Within r2SCAN+rVV10, a (10-11)-oriented surface of rhombohedral Sn₅Te₆ [R-3m] (outermost layer Te, subsurface Sn, Te and Sn and, on the other side, outermost layer Te, subsurface Sn, Te, Te, Sn, Te and Sn) is found to have a mean surface energy of 0.48 J/m² and a mean tensile surface stress averaged over directions of 0.6 N/m.
Ti replacing Al (Ti_Al) in alpha-quartz-type AlPO₄ was studied in r2SCAN with HSE06 band edges, where its transition level above valence band (+1/0) equals 4.36 eV, its transition level below conduction band (+1/0) equals 3.36 eV, its transition level above valence band (0/-1) equals 6.00 eV, its transition level below conduction band (0/-1) equals 1.71 eV, its transition level above valence band (-1/-2) equals 6.68 eV and its transition level below conduction band (-1/-2) equals 1.04 eV.
Within r2SCAN+U, a statistically disordered mixed crystal of ZnₓNi₁₋ₓCr₂O₄ (x = 0.5) [Fd-3m] is found to have a mixing energy of 0.8 meV/atom, an interaction parameter of 0.021 eV per shared site, a density of 5.28 g/cm³ and a volume above Vegard's law of 0.1 %.
The Ag vacancy (V_Ag) in 2H-AgCoO₂ [P6₃/mmc] was studied in r2SCAN with HSE06 band edges, where its unpaired electrons (charge 0) equals 1 and its unpaired electrons (charge -1) equals 0.00.
Within r2SCAN, a (10-11)-oriented surface of rhombohedral CaVO₃ [R-3c] (outermost layer CaO, subsurface O) is found to have a work function of 2.85 eV.
monoclinic Tl₂TeF [C2/m] was studied in r2SCAN+rVV10, where its nearest neighbours (Tl–F) equals 2.45 Å and its nearest neighbours (Te–Te) equals 2.80 Å.
Within r2SCAN+U, a (110)-oriented surface of tetragonal FeIn(AsO₄)₂ [I-4m2] (outermost layer 2 O, subsurface InAs, from the bulk band edges) is found to have an ionization energy of 8.28 eV.
Within r2SCAN+U, a random alloy of Ni0.625Co0.375O [Fm-3m] is found to have a mean sizes of spin moments in atomic spheres (Ni) of 1.66 μB and a mean sizes of spin moments in atomic spheres (Co) of 2.58 μB.